Task: estimate the the learned potential PET-MAD, at its own relaxed structure and not DFT's result for GeNb2O5 in P-1.
Answer: V_0 (MLIP-relaxed structure) 15.25 Å3/atom, ML-potential energy of formation for structures optimised with the same potential -2.414 eV/atom and MLIP energy above competing phases (MLIP-relaxed structures) 106 meV per atom

Q: What does r2SCAN+U give for Ti₃SiO₆ in P4/nmm?
A: The net magnetic moment μ is 0.00 μB per atom.